Ge(111) with 1 ML on-top H (one per top Ge) and 1.6 O/nm² adsorbed, 1.25 nm² supercell; r2SCAN+rVV10; broken back-bond count per simulation cell: 0
initially bare Al(100), after adsorbing 18.9 N per nm², 1.27 nm² cell; r2SCAN+rVV10 (remark: a rebuilt layer, which a real surface needn't reach); broken back-bond count per simulation cell: 142
initially bare α-MoO3(010), after replacing 7.0 O per nm² by S, 1.29 nm² supercell; r2SCAN+rVV10 (remark: the slab may be too thin); broken back-bond count per simulation cell: 0
hydroxylated α-Al2O3(1-102), with 4.1 terminal OH and 4.1 bridging OH per nm², after adsorbing 3.3 HF per nm², 1.22 nm² cell; r2SCAN+rVV10 (remark: the starting surface has a lower form); broken back-bond count per simulation cell: 0
initially bare GaN(10-10), after replacing 2 N by 3 O at 1.0 places per nm², 0.99 nm² cell; r2SCAN+rVV10; broken back-bond count per simulation cell: 0
initially bare Mo(100), after adsorbing 1.3 H per nm², 0.79 nm² cell; r2SCAN+rVV10 (remark: r2SCAN+rVV10's magnetism here may be an artefact); broken back-bond count per simulation cell: 0
HF/SnO2(110) (rutile, 3.1 molecules nm⁻² adsorbed on the clean surface), 1.29 nm² supercell; r2SCAN+rVV10 (remark: sensitive to the slab's thickness); broken back-bond count per simulation cell: 0